Computed values

ruthenium-electrode MIM stack, Ru(0001)/a-Al2O3/Ru(0001) by HSE06 (remark: one small model of the interface; run without spin) -> number of electrons gained by the electrode per unit interface area from Bader analysis 0.07 per nm²
molybdenum-electrode MIM stack, Mo(110)/a-Al2O3/Mo(110) by LAK (remark: one small model of the interface) -> number of electrons gained by the electrode per unit interface area from Bader analysis -2.28 per nm²
a stack of monoclinic HfO2(001) between TiN(111) electrodes by LAK (remark: one small model of the interface) -> number of electrons gained by the electrode per unit interface area from Bader analysis -5.18 per nm²
MIM capacitor stack with an amorphous Ta2O5 dielectric and TiN(001) electrodes by PBEsol (remark: one small model of the interface) -> number of electrons gained by the electrode per unit interface area from Bader analysis -1.45 per nm²
MIM capacitor stack with an amorphous HfO2 dielectric and Ti3AlC(001) electrodes by r2SCAN (remark: one small model of the interface) -> number of electrons gained by the electrode per unit interface area from Bader analysis -3.30 per nm²
metal–insulator–metal stack of a-Al2O3 between TaN(001) electrodes, with 4.8 more O atoms per nm² by HSE06 (remark: one small model of the interface) -> number of electrons gained by the electrode per unit interface area from Bader analysis -5.47 per nm²
a stack of amorphous SiO2 between Mo(110) electrodes with 1.8 more O per nm² by LAK (remark: one small model of the interface) -> number of electrons gained by the electrode per unit interface area from Bader analysis -4.83 per nm²
stack of orthorhombic Hf0.5Zr0.5O2 between W(001) electrodes with 6.0 more O per nm² by LAK (remark: one small model of the interface) -> number of electrons gained by the electrode per unit interface area from Bader analysis -7.61 per nm²
a stack of monoclinic HfO2(010) between W(110) electrodes by HSE06 (remark: one small model of the interface) -> number of electrons gained by the electrode per unit interface area from Bader analysis -1.69 per nm²
W(110)/a-Al2O3/W(110) stack with 6.2 additional O atoms per nm² by PBEsol (remark: one small model of the interface) -> number of electrons gained by the electrode per unit interface area from Bader analysis -7.23 per nm²
Ru(0001)/a-SiO2/Ru(0001) stack with 1.1 additional O atoms per nm² by HSE06 (remark: one small model of the interface; run without spin) -> number of electrons gained by the electrode per unit interface area from Bader analysis -1.59 per nm²
metal–insulator–metal stack of a-ZrO2 between TiN(001) electrodes, with 5.2 more O atoms per nm² by r2SCAN (remark: one small model of the interface) -> number of electrons gained by the electrode per unit interface area from Bader analysis -5.47 per nm²